Within DFT-PBEsol, La substituting for Ga in corundum-type Ga2O3 (neutral, La relaxed off-center) is found to have an on-site IFC of La (softest axis) of 10.6 eV/Å², an intermediate principal on-site spring constant k_mid of lanthanum of 25.3 eV/Å² and an on-site IFC of La (stiffest axis) of 25.3 eV/Å².